Computed values

Calculations on an In atom (neighbours O at 2.03, 2.04, 2.05 and 2.09 Å; nearest metal Ga at 3.24 Å; 5.73 Å from the defect) at an O vacancy (charge +1; the missing O was bonded to 2 In, 1 Ga and 1 Zn; nearest metals In at 2.0 Å, Zn at 2.2 Å, Ga at 2.3 Å, In at 2.8 Å and Zn at 3.2 Å) in InGaZnO4 (amorphous) with DFT-r2SCAN (remark: not checked against measurements; a learned potential made the glass; it may ionize in a larger cell; this method's Ga and In couplings were 30 to 70% too small in two measured radicals; the isotropic part lacks core polarization; this form is never the stable one in HSE06) yield an isotropic part of the ¹¹⁵In hyperfine tensor of 64.0 MHz, a smallest-magnitude eigenvalue of the In-115 hyperfine matrix of 63.2 MHz, an A_mid(¹¹⁵In) (hyperfine principal value of intermediate magnitude) of 63.6 MHz and a ¹¹⁵In A-tensor principal value (largest by absolute value) of 65.1 MHz.